DFT results

Formula; Space group; Theory; Mean Bader charge on tungsten atoms [e]; Mean Bader charge on carbon atoms [e]; Mean Bader charge on phosphorus atoms [e]; Mean Bader charge on hydrogen atoms [e]; Mean Bader charge on chlorine atoms [e]
monoclinic C6H18Cl4P2W; P2_1/c, monoclinic; r2SCAN+rVV10; 1.86; -0.69; 1.77; 0.06; -0.59